Simulation summary

Compound & Symmetry & System & Method & Lowest Γ-point phonon frequency excluding acoustic modes (imaginary reported as negative) [cm-1] \\
\hline
nickel silicide NiSi$_{2}$ & Fm$\bar{3}$m & (001)-plane biaxial strain: -1.5% & PBEsol & 311.4 \\
barium magnesium tantalum sulfide Ba$_{3}$MgTa$_{2}$S$_{9}$ & P$\bar{3}$m1 & - & PBEsol & -83.11 \\